[DFT (PBEsol)] LaZn2As2, (10-11)-cut slab, about 10 Å thick (on the ordered crystal's own axes): lattice parameter a = 4.260 angstrom, lattice parameter b = 15.45 angstrom, mean nearest-neighbour (NN) spacing = 2.563 angstrom, geometric thickness (center to center of the outermost atoms) = 7.111 angstrom
[r2SCAN meta-GGA] Cu15In4 in P4/mmm, #123, Pd substitutional on Cu (Pd_Cu) (site 4 of 6), 3.33% Pd: lattice parameter a = 3.798 angstrom, unit-cell parameter c = 18.25 angstrom, mean dopant–neighbour distance over the 11 closest atoms = 2.682 angstrom, relative change in mean atomic volume = 0.497 %
[r2SCAN meta-GGA] ScCuGa2 in Cmcm, #63, Pt substitutional on Cu (Pt_Cu), 1 in 8: lattice parameter a = 4.123 angstrom, lattice parameter b = 9.696 angstrom, unit-cell parameter c = 6.393 angstrom, mean dopant–neighbour distance over the 9 closest atoms = 2.680 angstrom, relative change in mean atomic volume = 0.714 %
[r2SCAN meta-GGA] La8P3NS3 in R-3m, Cl substituting for S, 1 in 6: lattice parameter a = 8.403 angstrom, unit-cell parameter c = 20.26 angstrom, mean dopant–neighbour distance over the 6 closest atoms = 3.034 angstrom, relative change in mean atomic volume = 0.038 %